Relaxed structures from a DFT study of La at the coincidence interface of Cu(111) with β-Si3N4(0001)

They can include metastable forms and reference structures, such as a clean host or a free molecule. Learned potentials proposed many of the starting structures, and made any amorphous part.

A periodic cell (Cu59LaN32Si24), relaxed in r2SCAN with the first 23 atoms held:
116
Lattice="7.5849 0 0 -3.7924 6.5687 0 0 0 25.8632" pbc="T T T"
N 2.398 0.211 22.353
N 6.218 1.977 22.353
Si 0.215 2.674 22.405
N 0.006 4.386 22.438
N 2.779 4.402 22.353
Si -1.581 5.061 22.405
Si 1.384 5.423 22.405
Si 2.376 1.151 23.797
Si 5.415 1.488 23.797
N 1.024 2.183 23.835
N 3.799 2.197 23.798
Si 3.604 3.951 23.797
N -2.411 4.607 23.835
N 1.406 6.37 23.835
Cu 0.073 2.855 25.473
Cu -1.353 5.094 25.473
Cu 1.299 5.21 25.473
Cu 3.699 0.677 25.832
Cu 5.165 2.87 25.832
Cu 2.532 3.043 25.832
Cu 1.276 0.68 25.851
Cu 6.373 0.77 25.851
Cu 3.747 5.14 25.851
Cu -0.006 4.348 1.642
Cu -1.222 2.18 1.917
Cu 1.258 2.174 1.898
Cu 3.786 2.158 1.937
Cu 5.058 4.343 1.911
Cu 2.481 4.38 1.921
Cu -1.279 6.477 1.913
Cu 1.25 6.524 1.892
Cu 3.789 6.537 1.963
Cu -0.015 1.4 3.923
Cu 2.503 1.389 3.929
Cu 5.047 1.396 3.918
Cu -1.268 3.595 3.887
Cu 1.229 3.589 3.887
Cu 3.76 3.591 3.94
Cu -2.551 5.768 3.949
Cu -0.015 5.752 3.877
Cu 2.501 5.769 3.93
Cu 3.768 0.636 5.925
Cu 6.3 0.609 5.921
Cu -0.022 2.805 5.908
Cu 5.035 2.832 5.934
Cu -1.289 5.011 5.91
Cu 1.233 5 5.917
Cu 1.211 0.647 5.955
Cu 2.485 2.826 5.978
Cu 3.749 5.019 5.978
Cu 6.306 1.987 7.897
Cu -0.033 4.184 7.87
Cu 5.023 4.294 7.936
Cu 1.245 6.42 7.912
Cu -1.341 6.472 7.896
Cu 1.224 2.072 8.04
Cu 3.777 2.077 7.966
Cu 2.454 4.277 8.03
Cu 3.755 6.436 8.058
Cu -0.115 5.596 9.713
Cu -1.351 3.349 9.791
Cu 5.044 1.248 9.944
Cu 3.752 3.563 9.948
Cu 2.545 1.298 10.005
Cu 0.015 1.322 10.124
Cu -2.522 5.71 10.112
Cu 1.204 3.511 10.183
Cu 2.537 5.701 10.168
Cu -1.059 4.502 11.707
Cu 0.718 6.167 11.707
Cu 6.451 0.733 12.237
Cu 1.261 1.026 12.203
Cu 4.073 5.222 12.223
La 3.868 2.36 12.557
Si 0.189 2.624 13.64
N 0.013 4.41 13.573
N 2.479 0.354 13.724
N 6.15 2.056 13.725
N 2.861 4.425 13.707
Si -1.599 5.238 13.743
Si 1.49 5.453 13.688
N 3.819 2.268 15.109
Si 2.399 1.229 15.184
Si 5.424 1.534 15.177
N 1.006 2.239 15.163
Si 3.622 4.019 15.184
N -2.386 4.703 15.194
N 1.432 6.389 15.172
N 2.416 0.278 16.623
N 6.22 2.007 16.625
Si 0.208 2.721 16.61
N 0.016 4.432 16.584
N 2.799 4.445 16.626
Si -1.554 5.13 16.633
Si 1.399 5.454 16.618
N 3.809 2.235 18.038
Si 2.422 1.212 18.068
Si 5.388 1.545 18.063
N 1.023 2.223 18.052
Si 3.611 3.946 18.062
N -2.398 4.652 18.056
N 1.413 6.397 18.06
N 2.398 0.244 19.49
N 6.221 1.991 19.497
Si 0.212 2.699 19.505
N 0.01 4.41 19.496
N 2.793 4.428 19.492
Si -1.57 5.093 19.508
Si 1.391 5.439 19.503
Si 2.415 1.184 20.937
Si 5.381 1.518 20.932
N 1.021 2.199 20.937
N 3.801 2.209 20.94
Si 3.606 3.922 20.93
N -2.403 4.622 20.934
N 1.406 6.373 20.942

A periodic cell (Cu60N32Si24), relaxed in r2SCAN with the first 23 atoms held:
116
Lattice="7.5849 0 0 -3.7924 6.5687 0 0 0 25.8632" pbc="T T T"
N 2.398 0.211 22.353
N 6.218 1.977 22.353
Si 0.215 2.674 22.405
N 0.006 4.386 22.438
N 2.779 4.402 22.353
Si -1.581 5.061 22.405
Si 1.384 5.423 22.405
Si 2.376 1.151 23.797
Si 5.415 1.488 23.797
N 1.024 2.183 23.835
N 3.799 2.197 23.798
Si 3.604 3.951 23.797
N -2.411 4.607 23.835
N 1.406 6.37 23.835
Cu 0.073 2.855 25.473
Cu -1.353 5.094 25.473
Cu 1.299 5.21 25.473
Cu 3.699 0.677 25.832
Cu 5.165 2.87 25.832
Cu 2.532 3.043 25.832
Cu 1.276 0.68 25.851
Cu 6.373 0.77 25.851
Cu 3.747 5.14 25.851
Cu 0.006 4.371 1.665
Cu -1.213 2.201 1.948
Cu 1.27 2.195 1.931
Cu -2.511 4.367 1.936
Cu 2.496 4.398 1.948
Cu -1.265 6.51 1.95
Cu 1.26 6.547 1.925
Cu 3.797 2.182 1.97
Cu -3.786 6.561 1.994
Cu -1.244 3.64 3.948
Cu 0.007 5.796 3.948
Cu 0.013 1.448 3.989
Cu 2.525 1.432 3.993
Cu 5.07 1.436 3.975
Cu 1.253 3.635 3.951
Cu 3.787 3.637 3.99
Cu -2.525 5.812 4.004
Cu 2.52 5.813 3.985
Cu 1.254 0.7 6.049
Cu 3.798 0.694 6.018
Cu 6.336 0.679 6
Cu 0.012 2.886 6.018
Cu 5.06 2.887 6.009
Cu -1.259 5.074 6.016
Cu 1.266 5.063 6.025
Cu 3.776 5.082 6.043
Cu 2.526 2.888 6.052
Cu 6.33 2.078 8.007
Cu -0.001 4.319 8.044
Cu 5.022 4.357 8.028
Cu 1.302 6.525 8.029
Cu 1.262 2.145 8.12
Cu 3.806 2.145 8.093
Cu -1.284 6.538 8.057
Cu 3.801 6.512 8.147
Cu 2.516 4.332 8.15
Cu -1.359 3.471 9.893
Cu 0.054 5.831 9.954
Cu 0.008 1.406 10.211
Cu 2.544 1.433 10.156
Cu 5.037 1.373 10.159
Cu 1.204 3.595 10.207
Cu 3.77 3.582 10.189
Cu -2.451 5.768 10.242
Cu 2.541 5.773 10.233
Cu -0.663 4.545 11.725
Cu 3.814 0.486 12.164
Cu 1.249 0.981 12.23
Cu 5.113 2.862 12.18
Cu 3.971 5.048 12.242
Cu 6.291 0.601 12.251
Si 0.234 2.597 13.631
N 0.037 4.383 13.569
N 2.436 0.225 13.661
N 6.192 2.035 13.675
N 2.808 4.511 13.683
Si -1.63 5.095 13.724
Si 1.438 5.502 13.656
N 3.788 2.241 15.038
Si 2.428 1.192 15.097
Si 5.364 1.55 15.107
N 1.019 2.193 15.13
Si 3.578 3.956 15.088
N -2.401 4.612 15.17
N 1.363 6.405 15.151
N 0.009 4.403 16.547
N 2.397 0.247 16.566
N 6.202 1.987 16.57
Si 0.198 2.687 16.572
N 2.79 4.426 16.57
Si -1.568 5.095 16.598
Si 1.39 5.438 16.579
Si 2.412 1.184 18.017
Si 5.38 1.528 18.019
N 1.008 2.195 18.023
N 3.796 2.215 18.009
Si 3.596 3.929 18.014
N -2.407 4.634 18.034
N 1.407 6.377 18.034
N 2.391 0.234 19.466
N 6.211 1.976 19.471
Si 0.205 2.683 19.48
N 0.005 4.396 19.483
N 2.791 4.413 19.469
Si -1.578 5.081 19.486
Si 1.388 5.427 19.482
Si 2.409 1.176 20.915
Si 5.381 1.512 20.915
N 1.012 2.191 20.929
N 3.798 2.202 20.937
Si 3.603 3.917 20.912
N -2.404 4.621 20.931
N 1.408 6.363 20.933

A periodic cell (Cu59LaN32Si24), relaxed in r2SCAN with the first 23 atoms held:
116
Lattice="7.5849 0 0 -3.7924 6.5687 0 0 0 25.8632" pbc="T T T"
N 2.398 0.211 22.353
N 6.218 1.977 22.353
Si 0.215 2.674 22.405
N 0.006 4.386 22.438
N 2.779 4.402 22.353
Si -1.581 5.061 22.405
Si 1.384 5.423 22.405
Si 2.376 1.151 23.797
Si 5.415 1.488 23.797
N 1.024 2.183 23.835
N 3.799 2.197 23.798
Si 3.604 3.951 23.797
N -2.411 4.607 23.835
N 1.406 6.37 23.835
Cu 0.073 2.855 25.473
Cu -1.353 5.094 25.473
Cu 1.299 5.21 25.473
Cu 3.699 0.677 25.832
Cu 5.165 2.87 25.832
Cu 2.532 3.043 25.832
Cu 1.276 0.68 25.851
Cu 6.373 0.77 25.851
Cu 3.747 5.14 25.851
Cu -0.003 4.416 1.655
Cu 5.043 0.027 1.932
Cu -1.219 2.246 1.947
Cu 1.257 2.239 1.926
Cu -2.512 4.409 1.928
Cu 2.484 4.445 1.944
Cu -0.004 0.034 1.985
Cu 3.789 2.227 1.96
Cu -1.271 6.558 1.953
Cu -1.256 3.725 3.947
Cu 1.23 3.721 3.945
Cu -0.009 1.533 3.983
Cu 2.513 1.521 3.978
Cu 5.05 1.528 3.973
Cu 3.772 3.717 3.978
Cu -2.541 5.896 3.982
Cu -0.009 5.882 3.951
Cu 2.503 5.906 3.985
Cu 1.232 0.838 6.006
Cu 3.776 0.817 6.01
Cu 6.3 0.824 6.007
Cu -0.016 3.011 6.034
Cu 2.495 3.011 6.038
Cu 5.036 3.012 6.016
Cu -1.29 5.199 5.997
Cu 1.241 5.191 6.022
Cu 3.758 5.203 6.008
Cu -0.015 0.123 8.035
Cu 2.451 0.144 8.007
Cu 5.062 0.12 8.035
Cu -2.593 4.518 8.02
Cu -0.036 4.495 8.045
Cu -1.292 2.279 8.066
Cu 3.758 2.3 8.085
Cu 2.495 4.484 8.126
Cu 1.231 2.324 8.158
Cu -0.089 6.088 9.906
Cu -1.411 3.772 9.958
Cu 2.596 6.009 10.082
Cu -0.073 1.551 10.168
Cu 2.534 1.602 10.191
Cu 5.015 1.56 10.21
Cu 3.796 3.736 10.168
Cu -2.521 5.982 10.181
La 1.03 3.982 11.15
Cu 3.821 0.453 12.189
Cu 6.261 0.576 12.226
Cu 1.266 0.976 12.232
Cu 5.425 3.051 12.159
Cu 4.036 5.131 12.211
Cu 3.028 2.741 12.539
N 0.077 4.315 13.552
Si -1.594 4.95 13.639
N 2.452 0.093 13.672
N 6.254 1.976 13.681
Si 0.299 2.541 13.701
N 2.781 4.441 13.671
Si 1.407 5.505 13.704
N 3.787 2.183 14.961
Si 2.437 1.085 15.094
Si 5.394 1.527 15.098
Si 3.601 3.914 15.099
N 1.052 2.113 15.189
N -2.378 4.546 15.152
N 1.401 6.378 15.184
N 0.031 4.354 16.548
N 2.43 0.187 16.579
N 6.204 1.966 16.574
Si 0.214 2.639 16.596
N 2.81 4.387 16.569
Si -1.554 5.036 16.585
Si 1.404 5.396 16.599
Si 2.422 1.144 18.02
Si 5.387 1.498 18.022
N 1.016 2.151 18.041
N 3.802 2.181 17.991
Si 3.612 3.897 18.021
N -2.393 4.598 18.034
N 1.423 6.346 18.039
N 2.403 0.209 19.474
N 6.213 1.959 19.47
Si 0.21 2.659 19.488
N 0.015 4.373 19.482
N 2.799 4.39 19.467
Si -1.569 5.057 19.487
Si 1.397 5.404 19.49
Si 2.413 1.165 20.916
Si 5.384 1.502 20.917
N 1.015 2.178 20.933
N 3.801 2.191 20.931
Si 3.607 3.907 20.919
N -2.4 4.609 20.931
N 1.413 6.353 20.93

A periodic cell (Cu59LaN32Si24), relaxed in r2SCAN with the first 23 atoms held:
116
Lattice="7.5849 0 0 -3.7924 6.5687 0 0 0 25.8632" pbc="T T T"
N 2.398 0.211 22.353
N 6.218 1.977 22.353
Si 0.215 2.674 22.405
N 0.006 4.386 22.438
N 2.779 4.402 22.353
Si -1.581 5.061 22.405
Si 1.384 5.423 22.405
Si 2.376 1.151 23.797
Si 5.415 1.488 23.797
N 1.024 2.183 23.835
N 3.799 2.197 23.798
Si 3.604 3.951 23.797
N -2.411 4.607 23.835
N 1.406 6.37 23.835
Cu 0.073 2.855 25.473
Cu -1.353 5.094 25.473
Cu 1.299 5.21 25.473
Cu 3.699 0.677 25.832
Cu 5.165 2.87 25.832
Cu 2.532 3.043 25.832
Cu 1.276 0.68 25.851
Cu 6.373 0.77 25.851
Cu 3.747 5.14 25.851
Cu 0.064 4.323 1.648
Cu 1.328 2.146 1.928
Cu 3.855 2.131 1.94
Cu -1.148 2.163 1.918
Cu -2.456 4.325 1.911
Cu -1.215 6.447 1.912
Cu 1.313 6.492 1.897
Cu 2.555 4.349 1.953
Cu -3.74 6.522 1.976
Cu 2.632 1.327 3.928
Cu 5.178 1.35 3.916
Cu 1.35 3.543 3.938
Cu 3.896 3.545 3.938
Cu -1.139 3.553 3.91
Cu 0.109 5.694 3.892
Cu 0.107 1.361 3.97
Cu -2.424 5.722 3.958
Cu 2.62 5.73 3.966
Cu 3.959 0.557 5.919
Cu 2.676 2.743 5.943
Cu 5.214 2.761 5.943
Cu 1.413 0.57 5.973
Cu 6.459 0.567 5.974
Cu 0.148 2.759 6.004
Cu -1.102 4.936 5.965
Cu 1.407 4.934 5.993
Cu 3.938 4.939 5.975
Cu -1.024 6.38 7.941
Cu -1.103 1.968 8.007
Cu 1.481 1.977 8.01
Cu 3.998 1.96 7.964
Cu 2.719 4.117 7.996
Cu -2.334 4.166 7.981
Cu 1.444 6.34 8.013
Cu -3.635 6.367 7.957
Cu 0.202 4.15 8.062
Cu -2.281 5.742 9.851
Cu 0.231 1.244 9.973
Cu -1.039 3.336 10.035
Cu 4.069 3.333 10.013
Cu 2.762 5.498 9.978
Cu 5.291 1.099 10.102
Cu 2.815 1.215 10.065
Cu 0.22 5.524 10.099
Cu 1.491 3.35 10.159
Cu -2.241 4.496 11.722
Cu 2.982 3.796 12.066
Cu 3.778 0.237 12.161
Cu 1.764 1.789 12.176
Cu 5.051 2.267 12.207
La 7.278 0.087 12.578
N 2.277 0.295 13.674
N 6.255 1.997 13.738
Si 0.229 2.769 13.713
Si -1.683 5.131 13.742
N -0.117 4.435 13.757
N 2.627 4.651 13.768
Si 1.15 5.551 13.787
N 3.741 2.314 15.004
Si 2.377 1.248 15.116
Si 5.331 1.63 15.138
Si 3.483 4.024 15.12
N 0.995 2.273 15.201
N -2.516 4.708 15.191
N 1.27 6.492 15.239
N 2.356 0.298 16.578
N 6.158 2.048 16.606
Si 0.156 2.746 16.623
N -0.059 4.459 16.606
N 2.717 4.473 16.611
Si -1.64 5.15 16.61
Si 1.32 5.492 16.641
Si 2.376 1.222 18.032
Si 5.342 1.573 18.05
N 3.758 2.255 18.015
Si 3.551 3.968 18.034
N 0.974 2.231 18.055
N -2.458 4.678 18.051
N 1.371 6.423 18.085
N 2.371 0.256 19.471
N 6.184 2.011 19.492
Si 0.181 2.71 19.507
N -0.021 4.421 19.505
N 2.759 4.434 19.492
Si -1.604 5.105 19.492
Si 1.361 5.451 19.511
Si 2.4 1.185 20.922
Si 5.365 1.526 20.929
N 1.003 2.199 20.935
N 3.785 2.213 20.942
Si 3.593 3.928 20.916
N -2.418 4.633 20.936
N 1.393 6.38 20.954

A slab (Cu60LaN32Si24), relaxed in r2SCAN with the first 23 atoms held:
117
Lattice="7.5849 0 0 -3.7924 6.5687 0 0 0 37.65" pbc="T T F"
N 2.398 0.211 15.464
N 6.218 1.977 15.464
Si 0.215 2.674 15.516
N 0.006 4.386 15.549
N 2.779 4.402 15.464
Si -1.581 5.061 15.516
Si 1.384 5.423 15.516
Si 2.376 1.151 16.909
Si 5.415 1.488 16.909
N 1.024 2.183 16.947
N 3.798 2.197 16.91
Si 3.604 3.951 16.909
N -2.411 4.607 16.947
N 1.406 6.37 16.947
Cu 0.073 2.856 18.585
Cu -1.353 5.094 18.585
Cu 1.298 5.21 18.585
Cu 3.698 0.677 18.944
Cu 5.165 2.87 18.944
Cu 2.532 3.043 18.944
Cu 1.276 0.68 18.962
Cu 6.373 0.77 18.962
Cu 3.747 5.14 18.962
La 3.704 6.415 5.484
N -0.021 4.434 6.584
N 2.01 0.26 6.747
N 2.863 4.685 6.749
Si -1.666 5.12 6.699
Si 1.343 5.514 6.742
N 6.428 1.784 6.769
Si 0.013 2.864 7.147
N 3.801 2.217 8.01
Si 2.395 1.187 8.123
Si 5.385 1.505 8.135
Si 3.606 3.949 8.116
N -2.332 4.508 8.218
N 1.114 2.371 8.309
N 1.248 6.389 8.255
N 2.345 0.256 9.626
N 6.229 1.935 9.644
N 2.825 4.447 9.626
N -0.001 4.398 9.677
Si -1.585 5.094 9.657
Si 1.393 5.426 9.67
Si 0.204 2.693 9.758
Si 2.419 1.169 11.098
Si 5.383 1.512 11.1
N 3.801 2.208 11.071
Si 3.604 3.93 11.085
N -2.399 4.629 11.119
N 1.405 6.361 11.132
N 1.022 2.19 11.169
N 2.4 0.228 12.56
N 6.207 1.967 12.566
Si 0.202 2.676 12.609
N 0.006 4.388 12.597
N 2.798 4.405 12.557
Si -1.577 5.075 12.578
Si 1.392 5.418 12.583
Si 2.413 1.168 14.016
Si 5.381 1.507 14.018
N 1.012 2.181 14.047
N 3.798 2.199 14.037
Si 3.604 3.917 14.012
N -2.403 4.623 14.034
N 1.412 6.357 14.038
Cu 0.004 4.387 20.654
Cu -1.215 2.215 20.94
Cu 1.266 2.21 20.926
Cu -2.512 4.383 20.927
Cu 2.494 4.416 20.939
Cu -1.267 6.528 20.939
Cu 1.258 6.567 20.928
Cu 0.004 0.008 20.982
Cu 3.797 2.197 20.958
Cu 0.001 1.477 23.006
Cu 2.521 1.46 22.987
Cu 5.066 1.471 22.989
Cu -1.251 3.67 22.96
Cu 1.244 3.67 22.956
Cu 3.782 3.669 22.988
Cu -2.528 5.843 23.007
Cu -0.002 5.832 22.959
Cu 2.52 5.85 23.005
Cu 3.791 0.737 25.037
Cu -0.003 2.937 25.05
Cu 2.515 2.931 25.035
Cu 5.052 2.938 25.037
Cu 1.252 5.121 25.049
Cu 1.253 0.742 25.062
Cu 6.318 0.737 25.062
Cu -1.266 5.116 25.051
Cu 3.789 5.125 25.061
Cu 2.518 0.012 27.103
Cu 5.046 0.011 27.111
Cu 7.574 0.013 27.142
Cu -1.273 2.205 27.1
Cu 1.252 2.206 27.111
Cu 3.781 2.203 27.096
Cu -2.536 4.395 27.112
Cu -0.011 4.392 27.124
Cu 2.516 4.394 27.1
Cu 2.496 1.465 29.137
Cu 5.059 1.467 29.137
Cu 3.776 3.685 29.137
Cu -0.017 1.512 29.185
Cu -1.264 3.674 29.186
Cu 1.233 3.676 29.188
Cu -2.513 5.839 29.184
Cu -0.016 5.836 29.186
Cu 2.482 5.835 29.187
Cu 1.246 0.746 31.134
Cu 6.307 0.743 31.136
Cu 3.778 0.787 31.123
Cu 2.552 2.913 31.124
Cu 5.004 2.912 31.123
Cu 3.78 5.127 31.135

A slab (Cu60LaN32Si24), relaxed in r2SCAN with the first 23 atoms held:
117
Lattice="7.5849 0 0 -3.7924 6.5687 0 0 0 37.65" pbc="T T F"
N 2.398 0.211 15.464
N 6.218 1.977 15.464
Si 0.215 2.674 15.516
N 0.006 4.386 15.549
N 2.779 4.402 15.464
Si -1.581 5.061 15.516
Si 1.384 5.423 15.516
Si 2.376 1.151 16.909
Si 5.415 1.488 16.909
N 1.024 2.183 16.947
N 3.798 2.197 16.91
Si 3.604 3.951 16.909
N -2.411 4.607 16.947
N 1.406 6.37 16.947
Cu 0.073 2.856 18.585
Cu -1.353 5.094 18.585
Cu 1.298 5.21 18.585
Cu 3.698 0.677 18.944
Cu 5.165 2.87 18.944
Cu 2.532 3.043 18.944
Cu 1.276 0.68 18.962
Cu 6.373 0.77 18.962
Cu 3.747 5.14 18.962
La 3.954 2.421 5.657
N -0.024 4.457 6.509
Si -1.748 5.257 6.455
N 2.493 0.391 6.619
N 2.714 4.229 6.742
Si 1.453 5.386 6.71
N 6.116 2.038 6.767
Si -0.072 2.875 7.038
Si 2.368 1.168 8.117
N 3.81 2.235 8.103
N -2.438 4.755 8.14
Si 5.405 1.468 8.229
N 0.958 2.212 8.226
Si 3.598 4.014 8.201
N 1.445 6.331 8.212
N 2.396 0.278 9.624
N -0.026 4.391 9.606
Si -1.606 5.127 9.602
N 6.197 1.954 9.688
Si 0.182 2.68 9.72
N 2.781 4.396 9.678
Si 1.379 5.404 9.669
Si 2.417 1.182 11.102
Si 5.369 1.504 11.138
N 1.01 2.191 11.137
N 3.8 2.211 11.098
Si 3.609 3.928 11.119
N -2.405 4.651 11.087
N 1.39 6.353 11.122
N 2.394 0.233 12.554
N 6.209 1.959 12.575
Si 0.201 2.673 12.598
N 0.001 4.385 12.57
N 2.796 4.409 12.569
Si -1.582 5.08 12.563
Si 1.386 5.414 12.586
Si 2.411 1.168 14.021
Si 5.379 1.506 14.031
N 1.011 2.184 14.036
N 3.798 2.199 14.034
Si 3.606 3.918 14.024
N -2.4 4.623 14.021
N 1.404 6.356 14.033
Cu 0.005 4.387 20.653
Cu -1.214 2.215 20.941
Cu 1.267 2.21 20.926
Cu -2.511 4.383 20.926
Cu 2.495 4.415 20.941
Cu -1.266 6.528 20.94
Cu 1.259 6.567 20.927
Cu 0.005 0.008 20.981
Cu 3.797 2.197 20.958
Cu 0.002 1.477 23.006
Cu 2.523 1.46 22.987
Cu 5.068 1.471 22.989
Cu -1.25 3.67 22.96
Cu 1.245 3.669 22.956
Cu 3.784 3.669 22.988
Cu -2.527 5.843 23.007
Cu -0.001 5.831 22.959
Cu 2.521 5.849 23.005
Cu 3.792 0.736 25.037
Cu -0.002 2.936 25.05
Cu 2.517 2.93 25.035
Cu 5.054 2.937 25.036
Cu 1.254 5.12 25.049
Cu 1.255 0.741 25.062
Cu 6.32 0.737 25.062
Cu -1.265 5.116 25.051
Cu 3.791 5.125 25.061
Cu 2.52 0.011 27.103
Cu 5.048 0.01 27.11
Cu 7.576 0.013 27.141
Cu -1.271 2.205 27.1
Cu 1.254 2.206 27.111
Cu 3.783 2.202 27.096
Cu -2.534 4.394 27.112
Cu -0.009 4.391 27.124
Cu 2.518 4.394 27.1
Cu 2.498 1.464 29.137
Cu 5.061 1.466 29.137
Cu 3.778 3.684 29.137
Cu -0.014 1.512 29.185
Cu -1.262 3.673 29.186
Cu 1.236 3.675 29.188
Cu -2.51 5.838 29.184
Cu -0.014 5.835 29.186
Cu 2.484 5.834 29.187
Cu 1.249 0.744 31.134
Cu 6.31 0.742 31.135
Cu 3.781 0.786 31.123
Cu 2.555 2.911 31.123
Cu 5.006 2.911 31.123
Cu 3.783 5.126 31.135

A slab (Cu59LaN32Si24), relaxed in r2SCAN with the first 23 atoms held:
116
Lattice="7.5849 0 0 -3.7924 6.5687 0 0 0 37.65" pbc="T T F"
N 2.398 0.211 15.464
N 6.218 1.977 15.464
Si 0.215 2.674 15.516
N 0.006 4.386 15.549
N 2.779 4.402 15.464
Si -1.581 5.061 15.516
Si 1.384 5.423 15.516
Si 2.376 1.151 16.909
Si 5.415 1.488 16.909
N 1.024 2.183 16.947
N 3.798 2.197 16.91
Si 3.604 3.951 16.909
N -2.411 4.607 16.947
N 1.406 6.37 16.947
Cu 0.073 2.856 18.585
Cu -1.353 5.094 18.585
Cu 1.298 5.21 18.585
Cu 3.698 0.677 18.944
Cu 5.165 2.87 18.944
Cu 2.532 3.043 18.944
Cu 1.276 0.68 18.962
Cu 6.373 0.77 18.962
Cu 3.747 5.14 18.962
La 3.956 2.429 5.656
N -0.025 4.455 6.508
Si -1.75 5.256 6.453
N 2.494 0.39 6.618
N 2.712 4.231 6.744
Si 1.449 5.383 6.714
N 6.115 2.038 6.767
Si -0.072 2.873 7.037
Si 2.368 1.167 8.116
N 3.809 2.236 8.103
N -2.439 4.755 8.14
Si 5.404 1.468 8.229
N 0.958 2.211 8.225
Si 3.598 4.014 8.202
N 1.444 6.331 8.213
N 2.396 0.278 9.623
N -0.026 4.39 9.604
Si -1.606 5.127 9.602
N 6.197 1.954 9.688
Si 0.181 2.679 9.719
N 2.78 4.396 9.679
Si 1.378 5.404 9.67
Si 2.416 1.181 11.102
Si 5.368 1.504 11.138
N 1.009 2.191 11.136
N 3.799 2.211 11.098
Si 3.609 3.928 11.12
N -2.406 4.651 11.087
N 1.39 6.353 11.122
N 2.393 0.233 12.554
N 6.208 1.959 12.575
Si 0.201 2.673 12.598
N 0 4.385 12.569
N 2.796 4.409 12.569
Si -1.582 5.08 12.562
Si 1.386 5.413 12.586
Si 2.411 1.168 14.021
Si 5.379 1.506 14.031
N 1.011 2.185 14.036
N 3.797 2.199 14.034
Si 3.606 3.918 14.024
N -2.4 4.623 14.021
N 1.403 6.356 14.033
Cu 0.004 4.389 20.652
Cu 5.05 0.001 20.928
Cu -1.216 2.216 20.942
Cu 1.265 2.213 20.926
Cu -2.512 4.384 20.927
Cu 2.492 4.417 20.941
Cu -1.267 6.529 20.942
Cu 0.004 0.009 20.982
Cu 3.798 2.198 20.956
Cu 0.002 1.481 23.007
Cu 2.522 1.464 22.984
Cu 5.066 1.474 22.99
Cu -1.25 3.672 22.96
Cu 1.243 3.672 22.961
Cu 3.783 3.671 22.984
Cu -2.528 5.846 23.01
Cu -0.001 5.834 22.96
Cu 2.519 5.853 23.006
Cu 3.79 0.74 25.035
Cu 2.516 2.934 25.034
Cu 5.053 2.943 25.034
Cu 1.256 0.748 25.06
Cu 6.317 0.742 25.06
Cu -0.004 2.941 25.058
Cu -1.263 5.119 25.052
Cu 1.252 5.124 25.058
Cu 3.789 5.126 25.061
Cu -0.01 0.018 27.124
Cu 2.521 0.019 27.102
Cu 5.045 0.021 27.112
Cu 1.256 2.212 27.115
Cu 3.78 2.209 27.091
Cu 6.307 2.21 27.102
Cu -2.536 4.397 27.112
Cu -0.013 4.398 27.14
Cu 2.517 4.396 27.106
Cu 5.044 1.481 29.137
Cu -0.013 1.517 29.167
Cu 2.501 1.501 29.155
Cu -1.266 3.678 29.196
Cu 1.248 3.673 29.191
Cu 3.753 3.674 29.157
Cu -2.504 5.844 29.157
Cu -0.013 5.844 29.192
Cu 2.487 5.839 29.17
Cu 1.252 0.71 31.091
Cu 3.762 0.812 31.095
Cu 6.299 0.756 31.117
Cu 4.974 2.921 31.096
Cu 3.835 5.159 31.092
